DFT results

With ωB97X-D3(BJ), we obtain for gaseous BrF3⁺ (doublet, cation of: bromine trifluoride) a min. Br-F distance (centre to ligand) of 1.671 Å, a maximum centre-to-ligand Br–F distance of 1.727 Å, a smallest ∠(F–Br–F) of 88 degrees and a largest F–Br–F bond angle of 154 degrees.